Computed values

Q: What does r2SCAN ΔSCF on r2SCAN+rVV10 geometries give for an F atom (bonded to Mo; F-Mo 1.83 Å; one of 2 alike) of intact adsorbed MoF6 on TiO2(101) (anatase, clean surface) (coverage 0.86 per nm²) (remark: its lab check passed, but had no case like this; at best metastable, as a reacted form is lower)?
A: The F 1s BE (vs. E_vac of the adsorbate-free surface, one-point calibration to experiment) is 690.72 eV.

Task: estimate the r2SCAN ΔSCF on r2SCAN+rVV10 geometries result for an F atom (bonded to B) of intact adsorbed BF3 on bare monoclinic HfO2(001) (coverage 0.95 per nm²) (remark: its lab check passed, but had no case like this; the surface is metastable, as it has a lower form; partly dissociated, with a bond stretched by over 18%; at best metastable, as a reacted form is lower; a bond of the surface opens).
Answer: F 1s BE (vs. E_vac of the adsorbate-free surface, one-point calibration to experiment) 692.05 eV